Calculated properties

MGGAC run on La2PtPdP2 (No. 187), selenium substitutional on phosphorus (SeP) (next to 3 Pd), 1 in every 8 substituted finished: density of states within about 0.4 eV of the Fermi energy = 0.474 states/eV per atom
DFT-r2SCAN run on PtZn3 (No. 12), neutral zinc-site vacancy (VZn) (site 2 of 3), periodic cell with 32 atoms finished: density of states within about 0.4 eV of the Fermi energy = 0.293 states/eV per atom
DFT-r2SCAN run on Nb3Mo9S6As2Se16 (Cm), far pair finished: density of states within about 0.4 eV of the Fermi energy = 0.425 states/eV per atom
DFT-PBEsol run on Zr3TiN4 (No. 65), neutral nitrogen-site vacancy (VN) (next to 2 Ti and 4 Zr), periodic cell with 32 atoms finished: density of states within about 0.4 eV of the Fermi energy = 0.358 states/eV per atom
r2SCAN+SOC run on PtPd12Bi3 (No. 123) finished: density of states within about 0.4 eV of the Fermi energy = 0.683 states/eV per atom
HISS run on Sc4SnC2Se (No. 187) finished: density of states within about 0.4 eV of the Fermi energy = 0.169 states/eV per atom
DFT (LDA) run on famatinite (Cu3SbS4), bismuth substitutional on antimony (BiSb), 1 in every 4 substituted finished: density of states within about 0.4 eV of the Fermi energy = 0.387 states/eV per atom
DFT-HSE06 run on La5Zn2Sn (No. 140), neutral native lanthanum interstitial (La_i), periodic cell with 32 atoms finished: density of states within about 0.4 eV of the Fermi energy = 0.740 states/eV per atom